Calculated properties

1. NbSi4C5 [P3m1], neutral Li interstitial, 70-atom cell: r²SCAN density of states N(E) averaged over approximately E<sub>F</sub> ± 0.4 eV 0.181 states/eV per atom